Simulation summary

CsAl2F7 in Cmcm, compare: mixture by LDA against the same mixture => E(compound) − E(competing-phase mixture) in DFT-LDA 12 meV per atom
ScCo2B2 in I4/mmm, compare: mixture by LDA against the same mixture => E(compound) − E(competing-phase mixture) in DFT-LDA -13 meV per atom